Computed values

HgZn4Se4Te [Cm] | PBE0 | calculated bandgap: 0.86 eV
Ba2Lu2O5 [Ima2], neutral O vacancy (site 3 of 3), 36-atom cell, from the pure elements | WC (remark: doubtful: it includes the strain energy of another functional's geometry) | ΔE_f: 5.98 eV